First-principles data

## N dangling bond bonded to three Ga, close to the interface of SiO2 on polar Al0.25Ga0.75N faces, 1.1 Å into the Al0.25Ga0.75N from interface 2, the N face, (000-1), of Al0.25Ga0.75N against SiO2
r2SCAN results
remark: one site in one model; the same calculation in HSE06 failed its lab check on Si and SiC
energy of the 0/-1 transition level relative to the valence-band edge of Al0.25Ga0.75N: 1.42 eV

## V_O defect in the interface region of Al2O3 on Al0.25Ga0.75N(0001), 3.9 Å into the amorphous Al2O3 from interface 2, the N face, (000-1), of Al0.25Ga0.75N against Al2O3, at a site bonded to 4 Al
HISS results
remark: one site in one model; one charge is only metastable; the glass itself may hold the carrier; a lower structure may be missing; the same calculation in HSE06 missed its lab check
energy of the +2/+1 transition level relative to the valence-band edge of Al0.25Ga0.75N: 5.09 eV

## Al dangling bond bonded to three N, close to the interface of Si3N4 on polar Al0.25Ga0.75N faces, 0.7 Å into the Al0.25Ga0.75N from interface 1, the metal face, (0001), of Al0.25Ga0.75N against Si3N4
HISS results
remark: one site in one model; one charge is only metastable; the same calculation in HSE06 failed its lab check on Si and SiC
energy of the 0/-1 transition level relative to the valence-band edge of Al0.25Ga0.75N: 4.69 eV